Relaxed structures from a DFT study of a Si vacancy near the interface of HfO2/SiO2 on Si(110)

They can include metastable forms and reference structures, such as a clean host or a free molecule. Learned potentials proposed many of the starting structures, and made any amorphous part.

A periodic cell (H8Hf68O260Si243, charge +1, net moment 1 μB), relaxed in HSE06:
579
Lattice="10.8885 11.549 0 -10.8885 11.549 0 -0.6497 0.8591 35.8661" pbc="T T T"
Si 2.38 5.87 0.192
Si 2.385 17.407 0.186
Si -2.884 6.017 0.268
Si 1.156 7.928 0.332
Si -4.195 7.991 0.27
Si 6.707 7.982 0.278
Si -8.359 9.868 0.253
Si 2.533 9.874 0.252
Si 7.896 10.046 0.348
Si -2.877 17.554 0.31
Si 1.162 19.461 0.33
Si -3.008 10.054 0.354
Si -4.137 15.523 0.381
Si 6.757 15.522 0.354
Si -4.405 11.947 0.547
Si 6.494 11.939 0.531
Si -2.794 13.609 0.541
Si 8.101 13.608 0.522
Si -8.316 13.7 0.495
Si 2.578 13.693 0.477
Si 1.097 3.956 0.567
Si -9.664 11.783 0.57
Si 1.221 11.784 0.572
Si 1.096 15.496 0.558
Si 3.913 5.975 2.096
Si 3.916 17.52 2.089
Si -5.608 7.925 2.184
Si 5.296 7.915 2.195
Si -7.022 9.813 2.232
Si 3.881 9.809 2.223
Si -1.562 5.997 2.252
Si -0.191 7.942 2.292
Si -1.589 9.88 2.289
Si -5.555 15.628 2.296
Si 5.343 15.626 2.272
Si -1.564 17.534 2.301
Si -0.176 19.47 2.298
Si -1.568 21.406 2.28
Si -1.452 2.105 2.424
Si -5.731 11.77 2.422
Si 5.173 11.763 2.405
Si -6.976 13.741 2.411
Si -1.466 13.658 2.444
Si 3.925 13.736 2.381
Si -0.127 0.173 2.464
Si -0.213 4.073 2.467
Si -0.135 11.734 2.463
Si -0.204 15.613 2.467
Si 2.572 6.002 4.12
Si 2.589 17.543 4.122
Si -2.915 6.025 4.157
Si -4.295 7.92 4.152
Si 1.178 7.912 4.205
Si 6.599 7.895 4.176
Si -8.323 9.795 4.217
Si -2.933 9.843 4.231
Si 2.562 9.808 4.194
Si 7.982 9.811 4.218
Si 6.639 11.743 4.237
Si 6.655 15.632 4.216
Si -2.9 17.549 4.231
Si 1.185 19.444 4.219
Si 1.194 4.106 4.326
Si -9.648 11.735 4.32
Si 1.243 11.747 4.308
Si -4.304 11.772 4.285
Si -8.376 13.721 4.297
Si -2.928 13.683 4.278
Si 2.541 13.717 4.271
Si 7.978 13.678 4.252
Si -4.259 15.629 4.252
Si 1.205 15.646 4.318
Si -1.559 6.02 6.057
Si 3.872 5.979 6.112
Si -5.587 7.884 6.112
Si -0.157 7.914 6.138
Si 5.252 7.889 6.108
Si -6.948 9.81 6.147
Si -1.537 9.829 6.139
Si 3.941 9.831 6.114
Si 5.286 11.759 6.139
Si 5.295 15.62 6.13
Si -1.535 17.538 6.148
Si 3.919 17.533 6.096
Si -1.535 21.358 6.145
Si -1.529 2.136 6.171
Si -0.222 4.108 6.208
Si 10.71 11.746 6.166
Si -5.684 11.797 6.201
Si -0.172 11.756 6.16
Si -1.53 13.687 6.184
Si 3.941 13.695 6.152
Si -7.077 13.752 6.25
Si -5.645 15.618 6.159
Si -0.168 15.622 6.228
Si -0.153 19.443 6.156
Si -2.815 5.941 8.015
Si -4.223 7.856 8.032
Si 6.598 7.876 8.025
Si 1.251 7.978 8.034
Si 2.605 9.875 8.049
Si -9.676 11.759 8.041
Si 1.23 11.773 8.022
Si 6.663 15.598 8.046
Si -2.909 17.522 8.047
Si 2.509 5.997 8.081
Si -8.3 9.831 8.076
Si -2.909 9.806 8.062
Si 7.965 9.792 8.056
Si -4.265 11.75 8.069
Si 6.636 11.742 8.059
Si -2.893 13.673 8.111
Si 2.584 13.7 8.069
Si 8.009 13.671 8.101
Si -4.262 15.592 8.062
Si 1.213 15.611 8.144
Si 2.588 17.523 8.068
Si 1.228 19.457 8.064
Si -8.539 13.832 8.184
Si 0.867 4.296 8.295
Si -1.095 5.737 9.643
Si -0.221 23.205 9.845
Si -5.581 7.852 9.949
Si -0.111 7.87 9.922
Si 5.241 7.886 9.946
Si -0.176 11.705 9.864
Si -1.482 17.51 9.906
Si -1.481 2.045 9.999
Si 3.906 5.93 10.01
Si -6.951 9.789 10.03
Si -1.525 9.787 9.965
Si 3.916 9.831 10.023
Si -5.636 11.741 9.972
Si 5.283 11.752 9.974
Si -1.483 13.644 10.013
Si -7.002 13.695 9.988
Si 3.91 13.685 10.012
Si -5.588 15.583 10.006
Si 5.335 15.568 9.986
Si 3.94 17.47 10.023
Si -0.139 19.423 9.967
Si -1.559 21.299 9.97
Si -0.157 15.594 10.074
Si -2.531 5.833 11.577
Si -4.01 7.761 11.688
Si -9.81 11.607 11.737
Si 1.137 11.722 11.749
Si -8.619 13.607 11.699
Si 6.695 7.857 11.773
Si 6.694 11.746 11.839
Si 2.396 13.706 11.845
Si -4.042 15.547 11.8
Si 6.915 15.558 11.757
Si -2.81 17.526 11.795
Si 1.233 7.85 11.862
Si -2.843 9.803 11.926
Si 8.035 9.794 11.938
Si -4.242 11.764 11.861
Si 1.243 19.364 11.873
Si 2.601 5.959 11.997
Si -8.344 9.769 11.961
Si 2.527 9.826 11.957
Si -2.783 13.586 11.975
Si 8.134 13.591 11.97
Si 2.57 17.458 11.979
Si 1.044 15.596 12.123
Si 1.354 3.972 12.473
Si -5.532 15.671 13.517
Si 5.445 15.672 13.5
Si -5.375 7.958 13.59
Si -5.842 12.015 13.55
Si 5.179 11.989 13.586
Si 3.894 13.915 13.566
Si -7.17 13.997 13.557
Si -1.521 5.911 13.683
Si 5.401 8.04 13.68
Si -6.734 9.868 13.707
Si 4.101 9.94 13.731
Si -0.124 11.701 13.692
Si -0.145 23.219 13.697
Si 4.105 6.049 13.831
Si -0.073 7.761 13.776
Si -1.388 9.677 13.835
Si -1.615 17.514 13.794
Si 4.122 17.559 13.766
Si -0.078 19.293 13.781
Si -1.397 21.197 13.839
Si -1.655 1.865 14.101
Si -1.671 13.432 14.101
Si -0.44 15.519 14.135
Si -0.384 3.929 14.217
O -9.661 11.871 14.635
H -2.63 6.057 14.669
O 1.231 11.857 14.666
H 5.89 12.205 14.846
H -5.262 12.431 14.845
O -4.444 8.299 14.891
H -2.601 17.721 14.89
O 6.375 8.355 14.954
O -7.655 14.367 15.111
O 3.355 14.364 15.087
O 0.835 7.768 15.173
O -5.287 15.466 15.174
O 5.696 15.523 15.166
O 0.819 19.31 15.186
O 3.527 5.496 15.3
O -2.108 9.348 15.286
O -6.929 9.581 15.327
O 3.583 17.049 15.267
O -2.118 20.86 15.285
O 3.873 9.733 15.357
O -2.663 13.027 15.376
O 8.269 13.025 15.396
O 0.242 15.769 15.639
O 0.258 4.197 15.715
Si -6.795 15.586 15.849
Si 4.173 15.602 15.822
Si -3.606 9.241 15.898
Si 7.292 9.234 15.944
O -4.067 10.806 15.989
O 6.886 10.798 16.108
Si -9.596 11.515 16.199
Si 1.246 11.515 16.234
O 0.439 10.12 16.349
O 0.464 21.686 16.331
Si 0.935 8.596 16.551
Si -3.294 12.119 16.591
Si 7.651 12.137 16.635
Si 0.931 20.153 16.551
Si -7.4 9.854 16.834
O -8.118 11.306 16.791
Si 3.448 9.906 16.886
O 2.685 11.336 16.927
O -10.307 12.667 17.016
O 0.484 12.663 17.008
O 2.436 8.658 17.148
O 2.436 20.202 17.136
Si -0.145 4.466 17.245
Si -0.142 16.04 17.177
O -3.734 8.538 17.327
O -1.497 16.922 17.334
O -1.502 5.343 17.361
O 7.189 8.495 17.354
O -6.851 15.458 17.427
O 4.095 15.476 17.406
O -4.368 12.945 17.505
O 6.569 12.973 17.523
O -2.137 11.603 17.599
O 8.828 11.658 17.636
O -0.023 8.001 17.675
O -0.034 19.595 17.687
O -0.471 3.112 18.048
O 1.041 5.232 18.026
O -0.474 14.699 18.004
O 1.042 16.797 17.976
O -6.363 9.898 18.072
O 4.524 9.917 18.09
Si 0.506 1.893 18.405
Si 0.478 13.469 18.384
O -3.844 5.904 18.619
O -3.834 17.442 18.629
Si -2.259 5.758 18.706
Si -2.246 17.302 18.694
O -8.94 13.855 19.018
O 1.937 13.856 18.979
O -1.907 7.337 19.124
Si -4.376 13.349 19.088
Si 6.538 13.359 19.107
O -1.895 18.874 19.145
Hf -4.041 7.947 19.161
Si -0.404 7.997 19.224
Hf -4.027 19.487 19.19
Si -0.398 19.547 19.238
O -3.595 14.721 19.31
O 7.32 14.727 19.342
Hf 3.667 15.26 19.323
Hf -7.233 15.263 19.358
Hf -1.77 11.131 19.469
Hf 9.135 11.125 19.499
O -0.074 0.976 19.638
Si 1.24 5.535 19.626
Si -6.661 9.487 19.636
O -0.111 12.562 19.623
Si 1.243 17.074 19.582
O -6.116 7.911 19.657
O 4.783 7.914 19.666
Si 4.238 9.489 19.651
O -5.878 13.602 19.74
O 5.026 13.608 19.735
O 2.825 5.566 19.843
O 2.829 17.101 19.799
O -0.507 9.44 19.943
O -3.162 9.623 19.864
O 7.734 9.625 19.879
O -3.616 12.168 19.945
O 0.575 6.978 19.994
O 7.284 12.168 19.963
O 0.591 18.517 19.978
O -0.5 20.982 19.975
O -1.903 5.006 20.091
O -8.145 9.813 20.122
O 2.749 9.806 20.128
O -1.894 16.528 20.07
O 0.563 4.363 20.496
O 0.569 15.904 20.459
O -5.867 16.338 20.496
O 5.017 16.336 20.491
Hf -3.899 4.557 20.728
O -5.638 10.137 20.698
O 5.258 10.137 20.717
Hf -3.891 16.099 20.71
O -4.189 6.731 20.999
O -4.181 18.27 21.005
Hf -9.269 13.004 21.082
Hf 1.613 13.011 21.056
O -7.878 14.497 21.135
O 3.006 14.493 21.102
Hf 4.492 6.648 21.424
Hf 4.492 18.198 21.415
O -1.852 11.286 21.508
O 9.046 11.292 21.53
Hf -3.968 10.769 21.585
Hf 6.925 10.773 21.605
O -7.706 12.028 21.801
O 3.174 12.034 21.788
Hf -0.803 4.679 21.939
Hf -0.791 16.204 21.914
O 3.096 7.973 22.023
O -10.158 11.199 21.995
O 0.723 11.201 21.974
Hf -6.289 13.649 21.987
Hf 4.589 13.655 21.974
O -4.491 14.609 22.048
O 3.089 19.517 22.011
O -1.348 7.451 22.093
Hf -8.396 9.994 22.141
Hf 2.488 10 22.139
O 6.388 14.615 22.059
O -1.339 19.006 22.1
Hf -0.896 9.437 22.219
Hf -0.889 20.988 22.241
O -2.826 5.038 22.521
O -2.808 16.579 22.504
O -3.1 9.216 22.578
O -5.226 11.998 22.623
O 5.658 12.011 22.623
O -3.094 20.764 22.593
O -1.439 2.898 22.716
O -1.44 14.43 22.693
O 1.017 2.156 22.827
O 3.4 5.583 22.793
Hf -3.159 7.133 22.807
O 1.015 13.708 22.806
O 3.402 17.129 22.783
Hf -3.148 18.673 22.807
O 0.948 8.786 22.933
O 0.955 20.332 22.945
O 0.519 5.563 22.992
O 0.521 17.096 22.974
O -5.284 7.398 23.096
O 5.612 7.399 23.096
Hf -0.749 12.429 23.228
Hf 10.139 12.435 23.248
Hf 1.781 18.523 23.445
Hf 1.784 6.986 23.454
O -7.128 14.442 23.72
O 3.755 14.445 23.707
Hf -3.311 14.45 23.747
O -7.1 10.012 23.759
O 3.784 10.02 23.756
Hf 7.571 14.456 23.756
O -1.099 10.492 23.877
O -2.655 12.526 23.87
O 8.228 12.531 23.873
O -1.093 22.05 23.898
O -4.912 16.231 24.445
O 5.975 16.229 24.456
Hf -6.877 16.39 24.531
Hf 4.011 16.394 24.528
Hf -6.006 8.485 24.626
Hf 4.882 8.491 24.618
O -4.605 10.115 24.631
O 6.279 10.126 24.629
Hf -5.917 11.668 24.578
Hf 4.962 11.678 24.574
O -2.561 6.726 24.75
Hf -8.974 13.844 24.742
Hf 1.907 13.85 24.727
O -2.554 18.256 24.745
O 3.336 7.114 24.832
O -4.837 13.414 24.794
O 6.051 13.416 24.808
O 3.335 18.654 24.823
O -10.689 12.706 25.014
O 0.194 12.703 24.998
O 3.124 12.332 25.248
O 2.089 4.277 25.267
O -7.753 12.322 25.258
O 2.092 15.828 25.264
O 0.69 6.804 25.362
Hf -2.61 10.529 25.407
Hf 8.272 10.529 25.417
O 0.692 18.347 25.353
O -2.943 15.063 25.643
O -2.943 3.518 25.652
Hf -3.742 5.443 26.017
O -5.03 7.081 26.002
O -1.191 9.202 25.987
Hf -3.745 16.991 26.009
O -5.026 18.633 25.994
O -1.219 20.73 25.988
Hf -1.091 7.327 26.115
Hf -1.09 18.86 26.114
O -1.995 12.018 26.465
O 8.905 12.015 26.467
O -6.381 9.228 26.598
O 4.5 9.225 26.586
O -5.629 11.805 26.638
O 5.232 11.803 26.633
O 3.892 5.411 26.652
Hf -4.451 13.892 26.741
O 3.892 16.964 26.655
Hf 1.754 5.674 26.805
Hf 6.437 13.894 26.75
Hf 1.754 17.228 26.804
O -9.283 13.599 26.888
O 1.595 13.604 26.877
Hf -0.1 12.074 27.044
O -3.524 9.846 27.075
O 7.353 9.87 27.09
Hf -10.982 12.074 27.055
O -6.484 14.111 27.205
O 4.406 14.113 27.211
O -2.302 6.132 27.323
O -2.308 17.677 27.323
O -9.154 10.834 27.378
O 1.729 10.838 27.37
Hf -7.636 12.347 27.413
Hf 3.241 12.354 27.407
O -4.663 15.822 27.402
O 6.23 15.822 27.415
Hf -6.432 7.338 27.468
Hf 4.452 7.335 27.455
O 0.147 4.678 27.578
O 2.44 7.541 27.608
O 0.142 16.229 27.571
O 2.444 19.093 27.606
Hf -5.168 10.204 27.919
Hf 5.696 10.21 27.913
O -0.132 7.423 27.981
O -0.127 18.965 27.978
Hf 1.114 9.043 28.27
Hf 1.116 20.588 28.276
Hf -6.486 15.734 28.43
Hf 4.394 15.739 28.428
O -0.422 1.766 28.482
O 2.463 4.554 28.473
O -0.496 10.464 28.485
O -4.066 13.204 28.519
O 6.834 13.15 28.506
O -0.426 13.311 28.476
O 2.455 16.108 28.472
O -0.494 22.008 28.491
Hf 1.04 3.052 28.705
Hf 1.031 14.602 28.694
O -5.544 8.504 28.944
O 5.322 8.507 28.932
Hf -1.119 5.68 28.982
O -6.598 11.435 29.013
O 4.273 11.437 29.011
Hf -1.126 17.225 28.982
O -5.986 17.614 29.027
O 4.898 17.614 29.037
O -8.257 13.379 29.266
O 2.625 13.387 29.26
O -2.634 4.631 29.732
O -2.852 11.307 29.653
O 8.063 11.293 29.703
O -2.641 16.175 29.735
Si -1.39 10.65 29.834
Si -1.354 22.206 29.861
Si -3.582 12.717 29.966
Si 7.312 12.7 29.97
O 0.193 4.346 30.141
O 1.733 8.962 30.078
O 0.185 15.888 30.136
O 1.744 20.506 30.079
O -1.703 9.181 30.321
O -6.22 14.846 30.335
O 4.672 14.844 30.325
O -1.615 20.745 30.398
O -1.161 6.757 30.643
Hf -5.536 7.225 30.646
Hf 5.354 7.233 30.631
Hf -6.788 12.686 30.589
Hf 4.094 12.691 30.585
O -2.556 13.747 30.64
O 8.322 13.751 30.634
O -1.171 18.299 30.643
O -0.496 11.484 30.884
O -4.863 12.462 30.906
O 6.019 12.455 30.897
O -0.439 23.062 30.875
O -3.672 19.147 31.009
Si -2.724 3.752 31.073
O -3.674 7.554 31.062
Si -2.724 15.297 31.078
Si -2.113 7.915 31.205
Si -2.109 19.464 31.215
O -6.904 8.394 31.393
O 3.981 8.396 31.381
Si 2.39 8.494 31.497
Si 2.392 20.039 31.503
O 0.43 2.332 31.666
Si 0.045 3.911 31.713
O 0.408 13.864 31.65
Si 0.041 15.448 31.707
Si -5.703 15.604 31.726
Si 5.184 15.6 31.72
O 4.821 17.145 31.71
O -6.048 17.153 31.706
O 1.783 7.055 31.925
O -4.107 15.45 31.887
O 6.781 15.461 31.881
O 1.783 18.6 31.925
O -1.507 4.091 32.111
O -7.595 11.786 32.135
O 3.278 11.794 32.128
Si -0.243 12.449 32.136
Si -11.102 12.461 32.143
O -1.507 15.641 32.114
O 1.088 4.677 32.677
O -1.877 8.359 32.743
O 1.993 9.524 32.663
O 1.093 16.212 32.664
O 1.99 21.073 32.664
O -6.469 14.685 32.846
O 4.422 14.665 32.829
O -1.931 19.849 32.777
O -1.621 12.668 32.949
O 9.286 12.66 32.941
Si -8.608 11.034 33.144
Si 2.268 11.039 33.136
O -10.024 11.8 33.131
O 0.843 11.787 33.114
Si 1.275 6.212 33.192
Si 1.279 17.746 33.187
O -0.19 6.636 33.694
O -0.186 18.167 33.69
Si -1.32 7.701 34.082
Si -1.321 19.215 34.103
O 2.256 6.427 34.489
Si -1.938 12.712 34.521
Si 8.957 12.709 34.512
Si -6.541 14.637 34.471
Si 4.35 14.621 34.455
O 2.261 17.958 34.483
O -8.147 10.934 34.71
O 2.73 10.95 34.702
O -2.501 6.919 34.859
H -5.744 8.827 34.945
O -2.729 11.349 34.922
O 8.175 11.342 34.915
O 8.135 14.048 34.928
O 2.81 14.63 34.943
O -2.469 18.425 34.921
O -0.651 8.844 35.014
H 5.155 8.806 34.954
O -5.865 13.269 35.03
O 5.031 13.255 35.015
O -2.75 14.053 34.951
O -8.078 14.647 34.967
O -5.778 15.982 34.981
O 5.112 15.968 34.961
O -0.647 20.375 35.012
O -0.52 12.808 35.248
O -0.522 1.273 35.252
H -0.51 4.639 35.306
H -0.504 16.177 35.293
